Computed values

formula & symmetry & system & theory & remark & result \\
\hline
a-In-Ga-O (cation ratio In:Ga = 1:2) & - & In atom (bonded to 6 O at 2.07 to 2.53 Å), quenched structure 8, no defects & DFT (r2SCAN) & such values missed their lab check, which had only other elements; a learned potential made the glass; the sign means little, as η is near 1 & quadrupole coupling constant C_Q of ¹¹⁵In 310 MHz; EFG tensor asymmetry 0.93 \\
P/Ni2Al3(10-11) adlayer system with atomic P on the Al termination & - & slab area 1.21 × 10⁻¹⁴ cm² per cell & rev-vdW-DF2 & - & surface work function at 0.8 adsorbates/nm² 4.08 eV; mean Bader partial charge summed over each adsorbate, at 0.8 adsorbates per square nanometer -2.04 e; surface work function at 2.5 adsorbates/nm² 4.51 eV; mean Bader partial charge summed over each adsorbate, at 2.5 adsorbates per square nanometer -2.02 e; surface work function at 4.1 adsorbates/nm² 4.90 eV; mean Bader partial charge summed over each adsorbate, at 4.1 adsorbates per square nanometer -1.99 e \\
a 4-atom Nb cluster on bare TiC(100) & - & lowest form found, unreacted with the surface & RPBE & the same calculation in r2SCAN+rVV10 missed its lab check; a cluster reacted with the surface in this method; the heaped form may be barely stable, or a saddle & energy gain per atom on clustering of isolated adatoms (positive if clustering is favorable) 0.96 eV; E_form per atom (vs. bulk metal) 1.15 eV; cluster binding energy per atom with respect to atoms in vacuum (> 0 if bound) 5.23 eV; E_frag (2 + 2 atoms, fragments adsorbed) 2.09 eV \\
intermediate minimum along the reaction coordinate for Al–O scission by HF in the water-solvated Al2O3 model cluster AlF2(H2O)-OAl(OH)2(H2O) & - & 3 further explicit waters, etchant at 1 mol/L, a path on which the metal first binds the new group; at this point: with the bond whole and a new group other than water on the metal & ωB97M-V/SMD//B3LYP-D4 & - & Wiberg index of the scissile Al–O bond to the leaving group 0.38; net atomic charge of the aluminum centre from intrinsic atomic orbitals 1.52 e \\
reaction NbH3Cp2* → NbH2Cp2* + H* on Si-terminated NbSi2(10-12) precovered with 4.9 I per nm² & - & slab area 2.05 × 10⁻¹⁴ cm² per cell & harmonic transition-state theory on rev-vdW-DF2 & this method missed its lab check on clean surfaces' barriers; the surface itself rearranges; any barrier to entering the layer is left out; may be too fast, as any rise to the separated fragments isn't counted & log10 of the unblocked reaction probability per gas-surface encounter at 300 °C (no blocking by the layer) -2.0 \\
the reaction CH3CH(CH3)NH* → CH3CH(CH3)N* + H* on Al/Cu-terminated θ-CuAl2(101) & - & - & r2SCAN+rVV10//rev-vdW-DF2 & not checked against measurements & reaction energy for separately adsorbed reactants and products 0.03 eV \\
bare TiO2 anatase (101) surface & - & C atom (bonded to 3 H and C; one of 2 alike) of intact adsorbed acetone, adsorbed at an areal density of 0.86/nm² & r2SCAN+rVV10 & - & smallest bonded C–H distance 1.09 angstrom; longest C-H bond distance 1.10 angstrom; d(C–C) 1.49 angstrom; height h above the top non-H atom of the adsorbate-free slab 2.7 angstrom \\
NaCl-type AlN with 25% Be and 25% Hf substitution on the cation sublattice & - & fully relaxed, single Al24Be12Hf12N48 SQS & DFT (r2SCAN) & the same calculation in r2SCAN+rVV10 missed its lab check & energy relative to the wurtzite-type (B4) structure 224.9 meV per formula unit \\
hydrogen interstitial in the subsurface region of Pt(111) & - & most favorable subsurface site in the 2.15–4.3 Å depth range for the most weakly adsorbed atom at a coverage of 10.6 H atoms per nm² (5 per supercell), the rest left on the surface & r2SCAN+rVV10 on rescaled rev-vdW-DF2 geometries & the same calculation in rev-vdW-DF2 missed its lab check on pure metals & relative energy vs. surface H 0.92 eV \\
Ru(0001), with a quarter layer of O in hcp hollows (2×2) & - & Cl atom (bonded to W; one of 2 alike) of intact adsorbed WOCl4, coverage 0.99 per nm² & RPBE ΔSCF on r2SCAN+rVV10 geometries & its lab check passed, but had no case like this; at best metastable, as a reacted form is lower & Cl 2p3/2 core-level binding energy relative to EF (calibrated against one experimental peak) 198.04 eV \\
one zinc atom adsorbed on a 1T-phase SnS2 monolayer & - & - & r2SCAN+rVV10 & this method missed its lab check on barriers; may depend on the cell and k-mesh & lowest hopping diffusion barrier 1.060 eV \\
rutile TiO2 supercell (16 formula units) with 2 Y and 1 W substituting for Ti atoms & - & lowest-energy config. found, stress = 0, SG P1, ideal rutile axes, a ≤ b & PBEsol on r2SCAN+rVV10 geometries & this method missed its lab check; the rutile cell can't hold a distortion that may lower it & ion-clamped dielectric constant in the a direction 6.69; ε∞ (E ∥ b) 6.67; ε∞ (E ∥ c) 7.46 \\
F/SiO2(101) (α-cristobalite, F coverage 4.9 nm⁻²) & - & one impact of a neutral 25 eV Ar atom, polar angle 0°, aim 0.1 Å from highest Si, trajectory clearing F at 1.3 Å above the top by 0.72 Å and Si at 0.1 Å below the top by 0.10 Å, T_slab = 0 K, at F_max on the projectile & r2SCAN+rVV10 on r2SCAN geometries & not checked against measurements; one trajectory, not a mean & E_pot − E_pot(slab at rest, projectile at ∞) 7.82 eV \\
a-In-Zn-O (cation ratio In:Zn = 1:1) & - & In atom (bonded to 5 O; to 6 O without the defect; 2.35 Å from the defect) at an O vacancy with one H 3.6 Å away (charge -1; as H on metal; the missing O was bonded to 1 In and 3 Zn; the metals nearest to the vacant site are In at 2.0 Å, Zn at 2.1 Å, In at 2.4 Å, In at 2.6 Å and Zn at 3.1 Å) & DFT (r2SCAN) & such values missed their lab check, which had only other elements; a learned potential made the glass; it may ionize in a larger cell; metals trap two of the electrons, and in HSE06 such forms are almost never as stable as charge +1 & quadrupole coupling constant C_Q of ¹¹⁵In 220 MHz; EFG tensor asymmetry 0.46 \\
(110) surface of MgF2 & - & ligand transfer F* + In(CH3)3 → CH3* + InF(CH3)2, which hands CH3 to a top Mg atom (originally bonded to 5 F), periodic surface cell, 1.58 nm² in area & HSE06-D3(BJ)//r2SCAN+rVV10 & not checked against measurements; the ligand ends on another atom & reaction energy at infinite separation of both reactants and products 1.68 eV \\
Hf0.25Zr0.75O2 in the tetragonal P42/nmc structure with Y replacing 6.25% of the cations, charge-balanced by vacancies on 1.56% of the O sites & - & fully relaxed, single Zr23Hf7Y2O63 SQS & DFT-LDA & the same calculation in r2SCAN+rVV10 missed its lab check & mean static relative permittivity at constant strain 37.5; smallest principal static relative permittivity, strain-clamped 23.2; intermediate principal static κ at fixed strain 42.5; highest principal static relative permittivity at constant strain 46.9 \\
beta-Si3N4 & - & Nb incorporated on the Si sublattice, charge 0, spin 1/2, about Cs symmetry, nucleus: Si with 4 N at 1.69 to 1.77 Å, 2.97 Å from the atom with the most spin & r2SCAN on HSE06 geometries & - & atomic spin population (Voronoi partitioning) 0.011 electrons \\
ClF3 on amorphous HfO2 (6.7 F per nm²) & - & coverage 0.84 per nm², reacted: split into F2Cl (on Hf) and F (on Hf), 1 Cl-F bond opened & ωB97M-V//r2SCAN+rVV10 & not checked against measurements; one small patch, and a learned potential made the glass; the surface is metastable, as it has a lower form; other products may be lower & E_ads for reactive adsorption from the gas phase (negative if exothermic) -3.07 eV \\
InP & - & Be–O defect pair (Be(In)–O(P)), charge 0, atom: In with 1 O at 2.18 Å and 3 P at 2.56 to 2.58 Å, 2.2 Å from the defect & DFT (r2SCAN) & - & QTAIM atomic charge of In in the ground state 1.02 e; change in In Bader charge relative to the perfect crystal 0.20 e \\
amorphous In-Zn oxide (In:Zn = 1:5) & - & O atom (bonded to 1 In and 3 Zn at 1.98 to 2.17 Å), defect-free, quenched sample 3 & DFT (r2SCAN) & such values missed their lab check; a learned potential made the glass & C_Q(¹⁷O) 1.33 MHz; EFG tensor asymmetry 0.59 \\
gas-phase dissociation CrCpF → CrCp + F & - & - & PBE0-D3(BJ)//ωB97X-D3(BJ) & not checked against measurements & bond strength (BDE, 0 K) 5.57 eV \\
reaction Rh(Cp)* → Rh* + (Cp)* on Rh(100) & - & - & rev-vdW-DF2 & this method missed its lab check & Ea from the adsorbed reactant 0.63 eV \\
4H-SiC & - & Ca incorporated on the C sublattice, 4H phase, Ca displaced from the C h site on relaxation, +2 charge state, 1×10²⁰ defects per cm³, without scattering by free carriers, isotropic average & PBEsol (partly with r2SCAN force constants) + T-matrix and Boltzmann transport & the same calculation in r2SCAN missed its lab check on dopants that give free carriers; the defect's scattering is probably a little low; may not be converged in the phonon mesh; rough, as its electronic state depends on the k-points & lattice thermal conductivity suppression (1 − κL/κL,0) at 300 K 68 %; Δ(1/κ) at 300 K 5.1 m K/kW \\
otherwise adsorbate-free Si0.5Ge0.5(001) 2×1 surface, epitaxially strained to Si (−2.0%) & - & reaction Ge2H5* → GeH2* + GeH3* (decomposition of an adsorbed fragment; the group's GeH3 moves to a surface Si atom that is three or more bonds from its site, and its Ge atom bonds to a surface Ge atom that is two bonds from its site) at the two atoms of one dimer (Si-Ge2H5 and Si-H), slab model with a 2.36 nm² lateral cell & rev-vdW-DF2//r2SCAN+rVV10 & r2SCAN+rVV10 missed its lab check on barriers; a bare dimer is flat rather than buckled in some state; a state with two lone dangling bonds may have a lower, spin-polarized form; one random arrangement of the alloy; other bonds change too; the forward barrier counts from a state in which a bond has already changed; the surface rearranged as it relaxed & ΔE‡ (from the start of the path) 1.37 eV; Eb,rev from an intermediate state 0.53 eV \\
glassy As2Se3 & - & one CO2 molecule, at the minimum-energy site of one simulation cell, centre 2.54 Å from the closest atom of the guest-free glass, closest contact O···As = 2.93 Å & PBE0-D3(BJ) on r2SCAN+rVV10 geometries & not checked against measurements; a learned potential made the glass & incorporation energy relative to the isolated gas species (negative if bound) -0.21 eV \\
trigonal Ta2C & P-3m1 & Os diffusion by exchange with a vacancy, on the Ta sublattice, in a pair with one Ta vacancy & optB86b-vdW on r2SCAN geometries & not checked against measurements & vacancy–solute binding energy, positive for attraction 0.38 eV \\
the reaction Hf(cyclo[CCHCHCHCH])(Cp)* → Hf(Cp)* + cyclo[CCHCHCHCH]* on Si-terminated HfSi(210) (axes b < c < a) & - & - & harmonic transition-state theory on RPBE//rev-vdW-DF2 & - & log10(kf/s⁻¹) at 200 °C 4.5; log10(kf/s⁻¹) at 300 °C 5.9; log10(kf/s⁻¹) at 400 °C 6.9; log10 of the reverse rate constant in s⁻¹ at 300 °C, per site at unit coverages 7.2 \\
clean Ge(100)-p(2×2) with buckled dimers & - & C atom (bonded to O and Co; one of 5 alike) of intact adsorbed dicobalt hexacarbonyl tert-butylacetylene, adsorbed at an areal density of 0.78/nm² & r2SCAN+rVV10 & partly dissociated, with a bond stretched by over 18% & d(C–O) 1.14 angstrom; d(C–Co) 1.76 angstrom; height h above the top non-H atom of the adsorbate-free slab 4.1 angstrom \\
Si(100)-(2×1):OH,H (one OH and one H per dimer, same-side OH ordering along the row) & - & recoil ejection of Si from the surface, single MD trajectory, 14.11 eV outward normal recoil of Si (4 Si-Si surface bonds, depth 3.26 Å below the top atom), cell area 1.18 nm², 0 K & r2SCAN molecular dynamics & - & magnetisation integrated within the Si's atomic spheres at t = 5.57 fs 0.00 μB; magnetisation integrated within the Si's atomic spheres at t = 11.74 fs 0.00 μB; magnetisation integrated within the Si's atomic spheres at t = 17.58 fs 0.00 μB; magnetisation integrated within the Si's atomic spheres at t = 25.47 fs 0.00 μB; magnetisation integrated within the Si's atomic spheres at t = 34.33 fs 0.18 μB; magnetisation integrated within the Si's atomic spheres at t = 44.18 fs 0.30 μB \\
product complex (PC) for the ligand exchange RuCl4(g) + AlI3(g) → RuCl3I(g) + AlClI2(g) & - & singlet state & ωB97X-D3(BJ) & spin-contaminated & Al–Cl distance (bond formed in the reaction) 2.20 angstrom; MBO of the Al–Cl bond that forms in the reaction 0.78 \\
monolayer H-WTe2 on a polar monolayer of CuInP2S6 & - & √3×√3 on 1×1 cells, rotated by 30°, the polar layer strained to fit, as the polar layer's dipole switches from away from H-WTe2 to toward it & rev-vdW-DF2 with spin-orbit coupling & not checked against measurements; rough, as the gap is nearly or fully closed & change in the valence band offset (H-WTe2's edge minus the polar layer's) -0.276 eV; change in the mean electrostatic potential at H-WTe2's atoms relative to the polar layer's 0.401 V \\
Si2Cl6* → SiCl2SiCl3* + Cl* on Co/Si-terminated CoSi(100) with 2.6 Me-amd per nm² & - & 1.56 nm² cell, Me-amd: N,N'-dimethylacetamidinate & harmonic transition-state theory on RPBE//rev-vdW-DF2 & the saddle has no imaginary mode on a rigid slab; may be too fast, as any rise to the separated fragments isn't counted & log10 of the unblocked reaction probability per gas-surface encounter at 300 °C (no blocking by the layer) -25.4 \\